{"compound": "Ti2Ga", "space_group": "Cmcm", "system": "Mo substituting for Ti (next to 4 Ga and 8 Ti), 1 in 24", "method": "PBEsol", "substitution energy [eV]": -0.05}
{"compound": "Cu3Au-type Ni₃Mn", "system": "substitutional Cr impurity at the Ni site, 1-in-24 replacement", "method": "MACE-MPA-0 (machine-learned potential)", "substitution energy [eV]": 0.59}
{"compound": "D0c AlPt₃", "system": "substitutional Pd impurity at the Al site, 1-in-8 replacement", "method": "TM", "remark": "doubtful: it includes the strain energy of another functional's geometry", "substitution energy [eV]": 3.08}
{"compound": "Ag₂GeS₃", "space_group": "Cmc2₁", "system": "substitutional B impurity at the Ge site, 1-in-6 replacement", "method": "SevenNet-l3i5 (machine-learned potential)", "substitution energy [eV]": 0.57}